DFT results

Formula	Symmetry	Functional	Remark	Excess enthalpy over a mechanical mixture of Fm-3m ScN and Fm-3m AlN [meV per atom]
tetragonal ScAlN2	P4/mmm	PW91	-	180.0
cubic ScAl3N4	Pm-3m	DFT-PBE	doubtful: it includes the strain energy of another functional's geometry	161.7
cubic Sc3AlN4	Pm-3m	DFT-PBE	doubtful: it includes the strain energy of another functional's geometry	123.0